Computed values

formula	case	functional	remark	result
splitting of cyclo[C(CH₃)(SiCl₃)CHCHCHCH] into cyclo[C(CH₃)(SiCl₂)CHCHCHCH] and atomic chlorine on silicon-terminated PtSi(011) (all species adsorbed, axes b < a < c)	-	RPBE//rev-vdW-DF2	not checked against measurements	reaction energy for separately adsorbed reactants and products -1.03 eV
first intermediate in the aqueous oxidation of the Ga-P bond of Ga(OH)2(H2O)-PH2 (a cluster model of GaP) by Br2	3 further explicit waters, etchant at 1 mol/L, multistep oxidation; at this point: with the bond whole and no new group other than water on the metal after the oxidant has split	ωB97M-V/SMD//B3LYP-D4	-	Wiberg bond index of the Ga–P bond to the leaving group 0.58; intrinsic atomic orbital partial charge on the central gallium atom 1.23 e; partial charge on the leaving phosphorus from intrinsic atomic orbital analysis 0.43 e
a-InGaO (In:Ga = 1:1)	O atom (bonded to 2 In and 1 Ga; 3.38 Å from the defect) at an O vacancy holding one H (charge -1; as H on metal; the missing O was bonded to 2 In and 1 Ga; nearest metals In at 1.8 Å, In at 2.1 Å, Ga at 2.1 Å, In at 3.7 Å and Ga at 3.7 Å)	r2SCAN meta-GGA	not checked against measurements; a learned potential made the glass; metals trap two of the electrons, and in HSE06 such forms are almost never as stable as charge +1; without the cell's charged background, about 0.2 eV higher per unit of positive charge; with the core hole its sign may differ	initial-state O 1s core-level binding energy shift relative to the O average in the defect-free film 0.17 eV; initial-state oxygen 1s core-electron binding energy minus that of the same atom without the defect 0.06 eV
amorphous HfO₂ with an unpassivated surface	etch step *OH + *OH → *O + H2O(g) (H2O forming from OH and a neighbouring OH; once the site has reacted with 2 HF), 1.19 nm² cell	transition-state theory on ωB97M-V//r²SCAN+rVV10	not checked against measurements; one patch of a glass that a learned potential made; the initial surface may have a lower form; the products lie above the transition state	log10 k for crossing the barrier at 25 °C (k in s⁻¹) -13.8; log10 k for crossing the barrier at 250 °C (k in s⁻¹) -2.1; log10 k for crossing the barrier at 600 °C (k in s⁻¹) 4.1